At the HSE06-D3(BJ)//r2SCAN+rVV10 level, the etch step (*Si)2(*SiH)Si• + SF4(g) → (*Si)2(*SiH)SiF + SF3(g) (the dangling bond taking F from SF4) on Si(100)-(2×1), with one H on each dimer atom (1.18 nm² cell) (remark: this method missed its lab check on barriers; semilocal DFT tends to lower or remove radicals' barriers) shows an activation energy from the adsorbed state of 0.58 eV and an ETS (relative to separated reactants) of 0.11 eV.
At the ωB97M-V//r2SCAN+rVV10 level, the reaction O-Cr(acac)2* + H2O → O-Cr(OH)(acac)* + Hacac (co-reactant's ligand exchange; following O-H* + Cr(acac)3 → O-Cr(acac)2* + Hacac; the grafted Cr is bonded to one O and one OH of the surface) on α-cristobalite SiO2(101) with single silanols (one OH per surface Si) at 4.9 per nm² (1.63 nm² cell) (remark: r2SCAN+rVV10 missed its lab check on barriers; a lower path may exist; the saddle may be that of another motion) shows an activation energy from the adsorbed state of 1.12 eV, a TS energy vs. separated reactants of 0.32 eV and an Ea,rev (from adsorbed products) of 0.02 eV.